transition-state theory with Eckart tunneling on PW6B95-D3(BJ)//ωB97X-D3(BJ) gives RhCl(CO)2 + SiH4 → Rh(SiH3)(CO)2 + HCl (silylation, gas phase) (remark: not checked against measurements) a log10 of the rate constant in cm³ molecule⁻¹ s⁻¹ (100 °C, high-pressure limit) of -15.1, a log10 of the rate constant in cm³ molecule⁻¹ s⁻¹ (200 °C, high-pressure limit) of -14.6, a log10 of the rate constant in cm³ molecule⁻¹ s⁻¹ (300 °C, high-pressure limit) of -14.3 and a log10 of the rate constant in cm³ molecule⁻¹ s⁻¹ (400 °C, high-pressure limit) of -14.0.
transition-state theory with Eckart tunneling on PBE0-D3(BJ)//ωB97X-D3(BJ) predicts that the gas-phase ligand exchange SiF4 + AlCl3 → SiClF3 + AlCl2F (remark: not checked against measurements) has a log10 of the rate constant in cm³ molecule⁻¹ s⁻¹ (100 °C, high-pressure limit) of -17.7, a log10 of the rate constant in cm³ molecule⁻¹ s⁻¹ (200 °C, high-pressure limit) of -17.0, a log10 of the rate constant in cm³ molecule⁻¹ s⁻¹ (300 °C, high-pressure limit) of -16.5 and a log10 of the rate constant in cm³ molecule⁻¹ s⁻¹ (400 °C, high-pressure limit) of -16.1.
transition-state theory with Eckart tunneling on PBE0-D3(BJ)//ωB97X-D3(BJ) gives the gas-phase ligand-exchange reaction WCl6 + Al(C2H5)3 → W(C2H5)Cl5 + Al(C2H5)2Cl (remark: not checked against measurements) a log10 of the rate constant in cm³ molecule⁻¹ s⁻¹ (100 °C, high-pressure limit) of -24.0, a log10 of the rate constant in cm³ molecule⁻¹ s⁻¹ (200 °C, high-pressure limit) of -22.3, a log10 of the rate constant in cm³ molecule⁻¹ s⁻¹ (300 °C, high-pressure limit) of -21.1 and a log10 of the rate constant in cm³ molecule⁻¹ s⁻¹ (400 °C, high-pressure limit) of -20.2.
transition-state theory with Eckart tunneling on PBE0-D3(BJ)//ωB97X-D3(BJ) predicts that the gas-phase reaction Si(CH3)3(OCH3) + SiH3OH → Si(CH3)3(OSiH3) + CH3OH (second reactant: a molecular model of a lone silanol, in its smallest model; surface modeled: silica) (remark: not checked against measurements) has a log10 of the rate constant in cm³ molecule⁻¹ s⁻¹ (100 °C, high-pressure limit) of -29.7, a log10 of the rate constant in cm³ molecule⁻¹ s⁻¹ (200 °C, high-pressure limit) of -26.7, a log10 of the rate constant in cm³ molecule⁻¹ s⁻¹ (300 °C, high-pressure limit) of -24.8 and a log10 of the rate constant in cm³ molecule⁻¹ s⁻¹ (400 °C, high-pressure limit) of -23.4.
transition-state theory with Eckart tunneling on ωB97M-V//ωB97X-D3(BJ) predicts that the gas-phase silylation Pt(CH3)2(cod) + SiH4 → Pt(SiH3)(CH3)(cod) + CH4 (cod: 1,5-cyclooctadiene) (remark: not checked against measurements) has a log10 of the rate constant in cm³ molecule⁻¹ s⁻¹ (100 °C, high-pressure limit) of -24.0, a log10 of the rate constant in cm³ molecule⁻¹ s⁻¹ (200 °C, high-pressure limit) of -21.9, a log10 of the rate constant in cm³ molecule⁻¹ s⁻¹ (300 °C, high-pressure limit) of -20.5 and a log10 of the rate constant in cm³ molecule⁻¹ s⁻¹ (400 °C, high-pressure limit) of -19.5.
transition-state theory with Eckart tunneling on ωB97M-V//ωB97X-D3(BJ) gives the gas-phase ligand exchange Pt(CH3)2(cod) + Si2H6 → PtH(CH3)(cod) + CH3SiH2SiH3 (cod: 1,5-cyclooctadiene) (remark: not checked against measurements; part of the path wasn't followed, so the barrier may be higher) a log10 of the rate constant in cm³ molecule⁻¹ s⁻¹ (100 °C, high-pressure limit) of -23.5, a log10 of the rate constant in cm³ molecule⁻¹ s⁻¹ (200 °C, high-pressure limit) of -21.8, a log10 of the rate constant in cm³ molecule⁻¹ s⁻¹ (300 °C, high-pressure limit) of -20.7 and a log10 of the rate constant in cm³ molecule⁻¹ s⁻¹ (400 °C, high-pressure limit) of -19.9.
transition-state theory with Eckart tunneling on ωB97M-V//ωB97X-D3(BJ) (ωB97X-V for some structures) predicts that the gas-phase oxidative addition MoCp(CO)(NO) + H2O → MoHCp(OH)(CO)(NO) (remark: this method missed its lab check on rates; may be far slower at low pressure) has a log10 of the rate constant in cm³ molecule⁻¹ s⁻¹ (100 °C, high-pressure limit) of -15.4, a log10 of the rate constant in cm³ molecule⁻¹ s⁻¹ (200 °C, high-pressure limit) of -15.1, a log10 of the rate constant in cm³ molecule⁻¹ s⁻¹ (300 °C, high-pressure limit) of -14.8 and a log10 of the rate constant in cm³ molecule⁻¹ s⁻¹ (400 °C, high-pressure limit) of -14.6.
transition-state theory with Eckart tunneling on ωB97M-V//ωB97X-D3(BJ) predicts that the gas-phase reaction HN(CH3)2 + Si(OCH3)(OSiH3)3 → Si(OH)(OSiH3)3 + N(CH3)3 (second reactant: a molecular model of a methoxy group; surface modeled: silica) (remark: not checked against measurements) has a log10 of the rate constant in cm³ molecule⁻¹ s⁻¹ (100 °C, high-pressure limit) of -51.0, a log10 of the rate constant in cm³ molecule⁻¹ s⁻¹ (200 °C, high-pressure limit) of -43.5, a log10 of the rate constant in cm³ molecule⁻¹ s⁻¹ (300 °C, high-pressure limit) of -38.5 and a log10 of the rate constant in cm³ molecule⁻¹ s⁻¹ (400 °C, high-pressure limit) of -34.9.
transition-state theory with Eckart tunneling on r2SCAN-D4//ωB97X-D3(BJ) predicts that the gas-phase reaction Si(OCH3)3(CH2CH2CH3) + Si(OH)3(Si(OH)3) → Si(OCH3)2(Si(OH)3)(CH2CH2CH3) + Si(OH)3(OCH3) (second reactant: a molecular model of an oxygen vacancy, which is an Si-Si bond; surface modeled: silica) (remark: not checked against measurements) has a log10 of the rate constant in cm³ molecule⁻¹ s⁻¹ (100 °C, high-pressure limit) of -35.8, a log10 of the rate constant in cm³ molecule⁻¹ s⁻¹ (200 °C, high-pressure limit) of -32.2, a log10 of the rate constant in cm³ molecule⁻¹ s⁻¹ (300 °C, high-pressure limit) of -29.8 and a log10 of the rate constant in cm³ molecule⁻¹ s⁻¹ (400 °C, high-pressure limit) of -28.1.
transition-state theory with Eckart tunneling on CCSD(T)//ωB97X-D3(BJ) predicts that the gas-phase ligand-exchange reaction MoF6 + SiH2Cl2 → MoHF5 + SiHCl2F (remark: not checked against measurements; its basis overbinds saddles with such heavy atoms, so the barrier is probably too low) has a log10 of the rate constant in cm³ molecule⁻¹ s⁻¹ (100 °C, high-pressure limit) of -27.0, a log10 of the rate constant in cm³ molecule⁻¹ s⁻¹ (200 °C, high-pressure limit) of -24.4, a log10 of the rate constant in cm³ molecule⁻¹ s⁻¹ (300 °C, high-pressure limit) of -22.7 and a log10 of the rate constant in cm³ molecule⁻¹ s⁻¹ (400 °C, high-pressure limit) of -21.5.
transition-state theory with Eckart tunneling on r2SCAN-D4//ωB97X-D3(BJ) gives the ZrCl3 + CH3Cl abstraction channel of the gas-phase ZrCl4 + CH3 reaction (remark: not checked against measurements) a log10 of the rate constant in cm³ molecule⁻¹ s⁻¹ (100 °C, high-pressure limit) of -29.1, a log10 of the rate constant in cm³ molecule⁻¹ s⁻¹ (200 °C, high-pressure limit) of -24.7, a log10 of the rate constant in cm³ molecule⁻¹ s⁻¹ (300 °C, high-pressure limit) of -21.9 and a log10 of the rate constant in cm³ molecule⁻¹ s⁻¹ (400 °C, high-pressure limit) of -20.0.
transition-state theory with Eckart tunneling on PBE0-D3(BJ)//ωB97X-D3(BJ) predicts that the gas-phase reaction SiCl(CH3)3 + SiF(OH)(OSiH3)2 → Si(CH3)3(OSiF(OSiH3)2) + HCl (second reactant: a molecular model of a silanol beside a fluoride; surface modeled: silica) (remark: not checked against measurements) has a log10 of the rate constant in cm³ molecule⁻¹ s⁻¹ (100 °C, high-pressure limit) of -31.7, a log10 of the rate constant in cm³ molecule⁻¹ s⁻¹ (200 °C, high-pressure limit) of -28.6, a log10 of the rate constant in cm³ molecule⁻¹ s⁻¹ (300 °C, high-pressure limit) of -26.5 and a log10 of the rate constant in cm³ molecule⁻¹ s⁻¹ (400 °C, high-pressure limit) of -25.0.